Formula; Space group; System; Functional; Result
CuAg2C3N3SeS2; Cm; -; GGA-PBEsol; "average ε∞ 4.194; static refractive index n(0) averaged over directions 2.048"
Hf₂SSe₂Te; P3m1; -; BEEF-vdW; "elastic stiffness c33 13.10 GPa; elastic stiffness c44 3.58 GPa; Poisson's ratio (Voigt–Reuss–Hill average) 0.209"
Au2Ag3; Immm; -; GGA-PBEsol; minimum optical phonon frequency ω_min at the Γ point (imaginary modes negative) 50.05 cm⁻¹
Ca₂AlNO₂; Cmc2₁; -; PBE0; calculated bandgap energy 4.24 eV
Rb₂MgCdF₆; Fm3̄m; under biaxial strain of +0.75% in the (001) plane; r²SCAN; "crystallographic density Dx 4.597 g/cm3; mean distance to the closest neighbouring atom 2.222 Å; minimum first-shell distance around F 1.990 Å; largest F–ligand distance in the first coordination shell 2.243 Å; perpendicular strain ε⊥ along the (001) normal -0.463 %"
SnC; Cm; -; HSE; atomic volume 16.1 Å³ per atom
TiPd₂; I4/mmm; -3% [001] uniaxial strain, lateral dimensions fixed; SOGGA11; "electronic density of states near the Fermi level (within about 0.2 eV) 0.727 states/eV per atom; average Fermi velocity 3.092 10⁵ m/s; energy difference ΔE with respect to the unstrained lattice 10.77 meV per atom; axial stress under uniaxial loading (tensile positive) -6.991 GPa"
Ti3Co2Ga; P4/mmm; -; r²SCAN; "crystallographic density Dx 6.651 g/cm3; mean distance to the closest neighbouring atom 2.587 Å; unit-cell parameter a 2.818 Å; c 10.42 Å; average distance from the Co site to its 8 nearest neighbors 2.554 Å"